At the r²SCAN+U level, Cu4CoSc2AlF24 [P2/m] shows a ρ of 2.80 g/cm³.